BaAu12Ga6 (R-3m)
functional: r2SCAN meta-GGA
formation energy per atom: -0.23 eV atom⁻¹